{"formula": "2H-molybdenum diselenide", "case": "aluminum dopant on a molybdenum site (Al_Mo)", "xc": "DD-RSH-CAM", "d_NN(Al–Se) at q = 0 [angstrom]": 2.53, "Al displacement from the ideal lattice site, charge state 0 [angstrom]": 0.04, "d_NN(Al–Se) at q = -1 [angstrom]": 2.52, "Al displacement from the ideal lattice site, charge state -1 [angstrom]": 0.04, "d_NN(Al–Se) at q = -2 [angstrom]": 2.49, "Al displacement from the ideal lattice site, charge state -2 [angstrom]": 0.05}